Computed values

r2SCAN+D3(BJ) run on Ca4Ag2AuBi (R-3m, #166) (remark: doubtful: it includes the strain energy of another functional's geometry) finished: alloy formation enthalpy from the R-3m parent compounds Ca4Ag3Bi and Ca4Au3Bi = -3.129 meV/atom